First-principles data

| crystal | symmetry | case | functional | remark | result |
|---|---|---|---|---|---|
| Si–Sn bond cleavage in SiF₃-SnH₃ (a cluster model of SiGeSn) by HF in aqueous solution | - | 3 added explicit waters, c(etchant) = 1 mol/L, along the associative path | PBE0-D3(BJ)/SMD//B3LYP-D4 | this method missed its lab check | Gibbs energy barrier at 25 °C (largest rise from the reactants or any minimum reached first) 57.4 kJ/mol; log10 of the Eyring rate per bond in s⁻¹ (25 °C, 1 mol/L of etchant) 2.7 |
| rhombohedral BaTiO₃ | R3m, #160 | interstitial Cu atom (Cuᵢ) | hybrid DFT (HSE06) | - | distance from the Cu atom to its nearest neighbour, O (charge +3) 1.82 Å; distance from the Cu atom to its nearest neighbour, O (charge +2) 1.92 Å; distance from the Cu atom to its nearest neighbour, O (charge +1) 2.01 Å |
| LiCa2Ge3 | Pnnm | r2SCAN structure, axes c < a < b | r2SCAN + Boltzmann transport with a constant mean free path | this method missed its lab check; so anisotropic that a polycrystal's value can lie far from the mean; numerically unsure, as it hardly conducts in one direction | apparent carrier density from the size of the mean Hall coefficient at 295 K 0.663 ×10²² cm⁻³ |
| a-Al₂O₃ with an OH site density of 7.2 sites/nm² | - | inhibitor layer of pentanenitrile (bound by BuCN + H* → C5H10N*), in-plane cell area 1.11 nm² | HSE06-D3(BJ)//r2SCAN+rVV10 | r2SCAN+rVV10 missed its lab check on layers' densities and losses; one patch of a glass that a learned potential made; sensitive to the site; the slab has a lower form; this layer may not form | saturation coverage (until sites run out or further molecules gain over 0.5 eV less than the first) 4.5 molecules per nm² |
| In-Ga-Zn oxide (amorphous, 1:2:1 metal atomic ratio) | - | O atom (bonded to 1 In, 1 Ga and 1 Zn; 3.09 Å from the defect) at an O vacancy (charge 0; the missing O was bonded to 1 In, 2 Ga and 1 Zn; nearest metals Ga at 1.6 Å, In at 1.7 Å, Ga at 2.1 Å, Zn at 2.5 Å and Zn at 3.6 Å) | DFT (r2SCAN) | not checked against measurements; a learned potential made the glass; with the core hole its sign may differ | initial-state O 1s binding-energy shift (relative to its element's mean in the defect-free film) -0.38 eV; initial-state O 1s binding-energy shift (relative to the same atom without the defect) 0.10 eV |
| bare W(110) | - | Cl atom (bonded to 3 W of the surface; one of 3 alike) of reacted Si(nPr)Cl3 (split into C3H7Si (on W) and 3 × Cl (on W)), coverage 0.88 per nm² | r2SCAN ΔSCF on r2SCAN+rVV10 geometries | its lab check passed, but had no case like this; other products may be lower | core-level Cl 2p3/2 binding energy (from the Fermi level, calibrated to one measured line) 199.62 eV |
| extra H atom at an interstitial site near the amorphous HfO₂/amorphous InGaZn₄O₇ interface | - | on the a-HfO₂ side, 2.7 Å from interface 1, bonds: 1 O at charge +1, 1 Ga and 1 Zn at charge -1 | DFT (r2SCAN) | one site in one model; shallow levels aren't counted | stable charge across the gap of amorphous InGaZn4O7 1 e |
| 4H-SiC (P63mc) with Ga on 1.56% of the Si sites (7.6×10²⁰ cm⁻³) | - | periodic array of neutral dopants, site beside 4 C (hexagonal), at the undoped r2SCAN lattice, site symmetry 3m, no spin-orbit coupling | HSE06 on r2SCAN geometries | not checked against measurements; another form is close in energy, and other methods may prefer it | Fermi level below the valence band edge (undoped host with as many holes in jellium) 0.149 eV |